{"formula": "Hf2 Sb1", "sg": "#139", "xc": "r2SCAN", "absorption cross section per particle volume (C_abs/V) for a small sphere immersed in water, 400 to 700 nm [μm²/μm³]": 8.9, "absorption cross section per particle volume (C_abs/V) for a small sphere immersed in water, 700 to 1350 nm [μm²/μm³]": 4.2}
{"formula": "Cu8 Hf1 In3", "sg": "#160", "xc": "r2SCAN", "absorption cross section per particle volume (C_abs/V) for a small sphere immersed in water, 400 to 700 nm [μm²/μm³]": 13, "absorption cross section per particle volume (C_abs/V) for a small sphere immersed in water, 700 to 1350 nm [μm²/μm³]": 2.5}
{"formula": "Nb2 Ru1", "sg": "#164", "xc": "r2SCAN", "absorption cross section per particle volume (C_abs/V) for a small sphere immersed in water, 400 to 700 nm [μm²/μm³]": 8.3, "absorption cross section per particle volume (C_abs/V) for a small sphere immersed in water, 700 to 1350 nm [μm²/μm³]": 2.3}
{"formula": "Mo4 Sc1 Zr1", "sg": "#216", "xc": "r2SCAN", "absorption cross section per particle volume (C_abs/V) for a small sphere immersed in water, 400 to 700 nm [μm²/μm³]": 9.6, "absorption cross section per particle volume (C_abs/V) for a small sphere immersed in water, 700 to 1350 nm [μm²/μm³]": 3.1}